{"formula": "the gas-phase dissociative ionization e⁻ + SiMe2(SiMe3) → SiMe2 + SiMe3⁺ + 2 e⁻", "xc": "r²SCAN-D4//ωB97X-D3(BJ)", "remark": "not checked against measurements", "thermochemical threshold Eth(0 K) [eV]": 8.81}
{"formula": "dinickel silicide", "sg": "Pnma", "case": "Ni_Si-V_Si pair", "xc": "r²SCAN", "remark": "not checked against measurements; a lower path may exist; uses lower magnetic states in which it wasn't relaxed", "migration volume along a [Å3]": 5.0, "Vineyard attempt frequency along a [THz]": 18, "absolute value of the saddle-point imaginary phonon frequency for diffusion along a [THz]": 5.1}
{"formula": "Ru(0001)-p(2×2)-O (θ = 1/4, hcp sites)", "case": "surface Ru atom (bonded to H and 9 Ru; 1.2 Å below the adsorbate-free surface's top heavy atom) beside reacted HBr (split into Br (on Ru) and H (on Ru)), adsorbed at a surface density of 0.99 × 10¹⁴ per cm²", "xc": "PBEsol ΔSCF on r²SCAN+rVV10 geometries", "remark": "other products may be lower", "Ru 3d5/2 BE (vs. EF, one-point calibration to experiment) [eV]": 279.49, "Ru 3d5/2 relative binding energy (substrate line set to zero) [eV]": -0.50}
{"formula": "tantalum", "sg": "Im-3m", "case": "substitutional Al impurity", "xc": "r²SCAN", "defect relaxation volume (216-site supercell) [Å3]": -2.2, "separation between the defect atom and its nearest Ta neighbour [angstrom]": 2.88, "Bader charge of the Al defect atom [e]": -0.06}
{"formula": "α-ThSi2-type lanthanum disilicide", "sg": "I41/amd", "case": "cell and coordinates from the r²SCAN meta-GGA", "xc": "PBEsol + Boltzmann transport with a constant mean free path", "remark": "the same calculation in r2SCAN missed its lab check", "weak-field ordinary Hall coefficient at 295 K with the magnetic field along the a axis [×10⁻¹⁰ m³/C]": -3.14, "low-field ordinary RH (295 K, H ∥ c) [×10⁻¹⁰ m³/C]": 1.95, "ordinary ⟨RH⟩ (295 K, B → 0, orientation average) [×10⁻¹⁰ m³/C]": -1.44}
{"formula": "diamond cubic silicon", "sg": "Fd-3m", "case": "substitutional Mn impurity, charge -2, spin 5/2, about Td symmetry, nucleus: Si with 4 Si at 2.33 to 2.36 Å, 3.87 Å from the atom with the most spin, mean of 12 alike", "xc": "HSE06", "remark": "rough, as it's sensitive to the k-mesh; the isotropic part lacks core polarization", "eigenvalue of A(²⁹Si) closest to zero [MHz]": -3.70, "²⁹Si A-tensor principal component of second-largest magnitude [MHz]": -3.84, "²⁹Si principal hyperfine coupling constant of largest magnitude [MHz]": -4.94}
{"formula": "additional H atom in a-WN", "case": "in one cell, at the highest saddle of the easiest endless path, with nearby atoms N 1.42, W 1.83, W 2.03 Å away, without zero-point energy", "xc": "PBEsol on rescaled r²SCAN geometries", "remark": "not checked against measurements; for H in metallic glasses such barriers are mostly above the measured ones; a learned potential made the glass", "activation energy for permeation per atom relative to H2 gas [eV]": 0.61, "activation barrier for diffusion [eV]": 1.06}
{"formula": "gaseous AsH2(NEt2)", "case": "name: (diethylamino)arsine", "xc": "binary-encounter-Bethe (BEB) theory on Hartree-Fock orbitals with an ωB97M-V threshold", "remark": "not checked against measurements", "σ_ion (total, electron impact, 70 eV) [Å²]": 17.5, "σ_ion (total, electron impact, 100 eV) [Å²]": 16.9, "σ_ion (total, electron impact, 200 eV) [Å²]": 13.2, "σ_ion (total, electron impact, 500 eV) [Å²]": 7.65, "σ_ion (total, electron impact, 1000 eV) [Å²]": 4.61}
{"formula": "organosilicate glass (SiCOH) with two methyl groups to three Si (modelled as Si27C18O45H54)", "case": "reaction Si-CH3 + HF → Si-F + CH4 of one molecule with one Si-CH3 bond, at one 1.84 Å bond picked for a low product, with the attacked Si bonded to 3 O and 1 C, and the leaving C to 3 H and 1 Si at angles of 107°, 112° and 113° to the bond", "xc": "transition-state theory on r²SCAN+rVV10", "remark": "not checked against measurements; the glass is a bond-switching model; no tunnelling or back reaction", "log₁₀(k0/s⁻¹) at 900 °C, with the zero-point term absorbed into the prefactor k0": 12.8}
{"formula": "a-InGaZnO (In:Ga:Zn = 1:1:2)", "case": "O atom (bonded to 1 In and 2 Zn at 1.95 to 2.05 Å), no defects, quench #6", "xc": "HSE06 on r²SCAN geometries", "remark": "such values missed their lab check; a learned potential made the glass", "NQCC C_Q for ¹⁷O [MHz]": 5.82}
{"formula": "non-crystalline SiO2 carrying 4.1 OH per nm² of surface", "case": "surface O atom (bonded to Si, and to Si of the adsorbate; 0.4 Å below the adsorbate-free surface's top heavy atom) beside the adsorbed product of the step O-SiH(NMe2)2* → O-SiH(NMeCH2)* + HNMe2 (earlier: SiH(NMe2)3 binds at O-H and loses NMe2 as HNMe2), adsorbed at a surface density of 0.69 × 10¹⁴ per cm²", "xc": "HSE06 ΔSCF on r²SCAN+rVV10 geometries", "remark": "its lab check passed, but had no case like this; one small patch, and a learned potential made the glass; the surface is metastable, as it has a lower form; the product may have lower forms", "O 1s BE (vs. E_vac of the adsorbate-free surface, one-point calibration to experiment) [eV]": 538.43, "O 1s relative binding energy (substrate line set to zero) [eV]": 0.26}
{"formula": "isolated system of one neutral argon atom and one neutral iodine atom", "case": "lowest state found, impact parameter b = 0, vs. Ecm", "xc": "scalar-relativistic LDA", "remark": "not checked against measurements", "apsis of the collision at 1000 eV [angstrom]": 0.598, "apsis of the collision at 3000 eV [angstrom]": 0.404}